Simulation summary

fluorinated wz-ZnO(10-10) (11.9 F/nm²) with adsorbed SiH$_2$Cl$_2$, coverage 0.75 × 10¹⁴ cm⁻², molecular state
functional: r²SCAN+rVV10
remark: the surface is metastable, as it has a lower form; at best metastable, as a reacted form is lower in r2SCAN+rVV10
shortest nonbonded distance from Cl of the adsorbed species to Zn of the substrate surface: 3.16 angstrom
maximum adsorption-induced Si–Cl bond length change: 0.019 angstrom
maximum adsorption-induced Si–H bond length change: -0.004 angstrom